H2 adsorbed on methylated amorphous SiO2 (a model of SiOCH), with 2.8 Si-CH3 and 1.4 OH per nm², carrying the product of O-H* + Mo(NtBu)2(NMe2)2 → O-Mo(NtBu)2(NMe2)* + HNMe2 (lateral cell area 1.45 nm², under 10 Pa of gas) was studied in transition-state theory on ωB97M-V//r2SCAN+rVV10 (remark: not checked against measurements; one patch of a glass that a learned potential made; the reference surface relaxed to a lower form; the slab may have a lower form), where its log10 of the equilibrium fractional coverage by the intact molecule at 250 °C, ignoring reactions equals -7.8.
Within transition-state theory on HSE06-D3(BJ)//r2SCAN+rVV10, diethyl disulfide adsorbed on amorphous HfO2 with 6.7 OH per nm² (1.19 nm² cell, gas at 10 Pa) (remark: not checked against measurements; one patch of a glass that a learned potential made) is found to have a log10 of the equilibrium fractional coverage by the intact molecule at 250 °C, ignoring reactions of -0.3.
HfI4 adsorbed on a full inhibitor layer of acetylacetone (enol) (bound by Hacac → C5H7O2* + ½ H2; 2.5 per nm²), less one molecule per cell, on bare Ru(0001) (1.57 nm² cell, gas at 10 Pa) was studied in transition-state theory on r2SCAN+rVV10 (remark: not checked against measurements; with estimated vibrations), where its log10 of the equilibrium fractional coverage by the intact molecule at 250 °C, ignoring reactions equals 0.0.
Within transition-state theory on r2SCAN+rVV10, MoO2Cl2 adsorbed on a full inhibitor layer of pyrrole (bound by pyrrole + OH* → C4H4N* + H2O; 2.7 per nm²), less one molecule per cell, on amorphous Al2O3 surface with an OH density of 7.2 nm⁻² (lateral cell area 1.11 nm², under 10 Pa of gas) (remark: not checked against measurements; one patch of a glass that a learned potential made; the slab has a lower form; with estimated vibrations) is found to have a log10 of the equilibrium fractional coverage by the intact molecule at 400 °C, ignoring reactions of -4.9.
Benzaldehyde adsorbed on bare (100) face of TiN (lateral cell area 1.16 nm², under 10 Pa of gas) was studied in transition-state theory on r2SCAN+rVV10 (remark: not checked against measurements), where its log10 of the equilibrium fractional coverage by the intact molecule at 250 °C, ignoring reactions equals 0.0.
Within transition-state theory on r2SCAN+rVV10, HfCl4 adsorbed on a full inhibitor layer of acetylacetone (enol) (bound by Hacac + OH* → C5H7O2* + H2O; 3.0 per nm²), less one molecule per cell, on hydroxylated monoclinic ZrO2(-111) with 4.5 bridging OH nm⁻² (lateral cell area 1.33 nm², under 10 Pa of gas) (remark: not checked against measurements; the reference layer relaxed to a lower form; with estimated vibrations) is found to have a log10 of the equilibrium fractional coverage by the intact molecule at 250 °C, ignoring reactions of 0.0.
Within transition-state theory on ωB97M-V//r2SCAN+rVV10, hexamethyldisilazane adsorbed on NH2/NH-terminated amorphous Si3N4 (4.3 NH2/nm², 4.3 NH/nm²) (lateral cell area 1.16 nm², under 10 Pa of gas) (remark: not checked against measurements; one patch of a glass that a learned potential made; the slab has a lower form) is found to have a log10 of the equilibrium fractional coverage by the intact molecule at 250 °C, ignoring reactions of -6.3.
Within transition-state theory on r2SCAN+rVV10, bis(cyclopentadienyl)dihydridomolybdenum adsorbed on a full inhibitor layer of acetic acid (bound by AcOH → C2H3O2* + ½ H2; 7.4 per nm²), less one molecule per cell, on W (110), bare (lateral cell area 1.48 nm², under 10 Pa of gas) (remark: not checked against measurements; with estimated vibrations) is found to have a log10 of the equilibrium fractional coverage by the intact molecule at 250 °C, ignoring reactions of -9.7.
Within transition-state theory on optB88-vdW//r2SCAN+rVV10, bis(2,4-dimethylpentadienyl)ruthenium adsorbed on amorphous TiO2 surface with an OH density of 4.1 nm⁻² (lateral cell area 1.46 nm², under 10 Pa of gas) (remark: not checked against measurements; one patch of a glass that a learned potential made) is found to have a log10 of the equilibrium fractional coverage by the intact molecule at 250 °C, ignoring reactions of -0.7.
SiH3Cl adsorbed on Si(100)-(2×1) with H-Si-Si-H surface dimers (one H per dimer atom) (lateral cell area 1.18 nm², under 10 Pa of gas) was studied in transition-state theory on rev-vdW-DF2//r2SCAN+rVV10 (remark: not checked against measurements), where its log10 of the equilibrium fractional coverage by the intact molecule at 250 °C, ignoring reactions equals -9.4.
Within transition-state theory on r2SCAN+rVV10, MoCl5 adsorbed on a full inhibitor layer of p-toluidine (bound by toluidine → C7H8N* + ½ H2; 2.0 per nm²) on Mo (110), bare (lateral cell area 1.54 nm², under 10 Pa of gas) (remark: not checked against measurements; the adsorbed precursor is ionized, so this holds only at about one per cell; with estimated vibrations) is found to have a log10 of the equilibrium fractional coverage by the intact molecule at 400 °C, ignoring reactions of 0.0.
Within transition-state theory on optB88-vdW//r2SCAN+rVV10, dichlorobis(cyclopentadienyl)hafnium adsorbed on bare Pt(111) (1.07 nm² cell, gas at 10 Pa) (remark: not checked against measurements; a lower, reacted state exists; its electronic state is in doubt) is found to have a log10 of the equilibrium fractional coverage by the intact molecule at 250 °C, ignoring reactions of -2.1.